amorphous In-Ga-Zn-O (In:Ga:Zn = 1:1:2), Ga atom (with a share of the trapped electrons; neighbours O at 1.85 and 1.86 Å; nearest metal In at 2.76 Å; 2.73 Å from the defect) at an O vacancy (charge 0; the missing O was bonded to 1 In and 2 Zn; nearest metals Zn at 1.9 Å, Zn at 2.0 Å, Ga at 2.7 Å, In at 2.7 Å and Zn at 3.5 Å) by r2SCAN (remark: a learned potential made the glass) => Δn_s in the atomic sphere relative to the same atom without the defect 0.15
a shorted capacitor of tetragonal (P4mm) KNbO3 (001) between Pt(001) electrodes, 16 cation planes thick, ending in NbO2 below and KO above, fcc Pt strained to fit the film, abrupt single-domain model, polarized toward the top interface by r2SCAN+rVV10 (remark: not checked against measurements) => through-thickness strain in the middle of the film relative to bulk strained to the same in-plane lattice 0.0 %, average out-of-plane polar off-centering of cations relative to anions in the bulk 0.14 Å
gaseous CoCp(CO)(NCMe), name: (acetonitrile)(carbonyl)(cyclopentadienyl)cobalt by B2GP-PLYP-D3(BJ)//ωB97X-D3(BJ) (remark: not checked against measurements; the double hybrid and the other functionals disagree; a ground state's spin is unsure; the ion may have a lower form) => adiabatic electron affinity (AEA) with the anion as a loose complex of fragments -0.43 eV
sapphire (Al2O3), defect pair of Ga on the Al site and Zn on the Al site (Ga_{Al}–Zn_{Al}), charge 0, spin 1/2, about C1 symmetry, nucleus: O with 2 Al at 1.81 to 1.89 Å, 1 Zn at 1.91 Å and 1 Ga at 2.01 Å, 4.1 Å from the atom with the most spin by PBEsol on HSE06 geometries (remark: HSE06, which gave the structure, may spread the hole too far) => isotropic ¹⁷O hyperfine constant A_iso -10.3 MHz, anisotropic part b of the ¹⁷O hyperfine interaction (A∥ = a_iso + 2b) -15.3 MHz, nuclear quadrupole coupling constant of ¹⁷O 2.68 MHz, N↑ − N↓ in the atom's Voronoi cell 0.093 electrons
aqueous oxidation of the Si-Si bond of SiH2-SiH2 in the ring SiH2(SiH2)5 (a cluster model of amorphous silicon) by H2O2, 3 addl. explicit H2O, 1 M etchant, alt. path (not lowest found), stepwise oxidation by ωB97M-V/C-PCM//B3LYP-D4 (remark: this method missed its lab check) => ΔG‡(25 °C, largest rise from reactants or any earlier minimum) 142.8 kJ mol⁻¹
AlAs in F-43m, Mn on Al's site at the As core of the perfect 60° dislocation, Burgers vector 1/2⟨110⟩, line along ⟨110⟩, glide plane (111), core structure: glide set, with a 5/7 ring and a single period, one defect per 16.1 Å of line by HSE06 on r2SCAN geometries (remark: the same calculation in r2SCAN missed its lab check in Si; includes the potential of a charged line, which depends on the cell) => defect–dislocation binding energy at midgap E_F, q = +1 at the core and q = -1 in the bulk, positive for attraction 0.51 eV, defect–dislocation interaction energy at defect charge q = +1, with attraction counted as positive 2.22 eV, defect–dislocation interaction energy at defect charge q = -1, with attraction counted as positive 0.48 eV
monolayer of WS2, one impact of a neutral 15 eV Ar atom, incident along the normal, on a line that passes 0.49 Å from S at the top and 1.42 Å from W 1.6 Å below the top, slab at 0 K, at the moment of the greatest force on the projectile by PBEsol on r2SCAN geometries (remark: not checked against measurements; one trajectory, not a mean) => potential energy with respect to the substrate at rest and the projectile at infinite separation 6.78 eV
amorphous In-Ga-Zn-O (In:Ga:Zn = 2:1:2), In atom (bonded to 5 O; 3.21 Å from the defect) at interstitial H (charge +1; as a hydroxyl; nearest metals Zn at 2.5 Å, In at 2.6 Å, In at 2.7 Å, Zn at 2.9 Å and In at 3.1 Å) by r2SCAN (remark: not checked against measurements; a learned potential made the glass; without the cell's charged background, about 0.2 eV higher per unit of positive charge; with the core hole its sign may differ) => In 1s binding energy shift without final-state effects, relative to the In average in the defect-free film -0.19 eV, initial-state chemical shift of the In 1s XPS binding energy from the same atom's defect-free value -0.01 eV
gas-phase ZrCl3(NiPr2) fragmentation yielding ZrCl3 and NiPr2 by B2GP-PLYP-D3(BJ)//ωB97X-D3(BJ) (remark: not checked against measurements) => bond strength (BDE, 0 K) 4.16 eV
H2(ads) + Br(ads) → HBr(ads) + H(ads) on Si-terminated HfSi(210) (axes b < c < a) by RPBE//rev-vdW-DF2 (remark: not checked against measurements) => reaction energy relative to isolated adsorbed species, without coadsorbate interactions 1.42 eV
the reaction SiHCl3* → SiHCl2* + Cl* on Si-terminated tetragonal WSi2(112) precovered with 9.6 CO per nm², 1.24 nm² cell by harmonic transition-state theory on rev-vdW-DF2 (remark: this method missed its lab check on clean surfaces' barriers; the surface itself rearranges; the layer rearranges into a lower form than its reference; the layer has a lower arrangement that the search missed; counts from the reactant's rearranged layer; the top may be too high, as its layer is in a higher form than the reactant's; the search may have missed a lower arrangement of the layer; may include a further rebuilding of the surface; the layer is metastable) => 200 °C forward rate constant, log10(k/s⁻¹) -0.5, 300 °C forward rate constant, log10(k/s⁻¹) 1.7, 400 °C forward rate constant, log10(k/s⁻¹) 3.2
clean GaN(10-10), ordered monolayer of the thiol C4H10S (R-SH → RS* + H*, R = butyl, H* on a surface anion), coverage 2.43 molecules nm⁻², 2 per surface cell by BEEF-vdW on rev-vdW-DF2 geometries (remark: this kind of calculation missed its lab check; such changes were mostly too negative) => change in work function after coating, taken as the vacuum-level step with band bending neglected -0.77 eV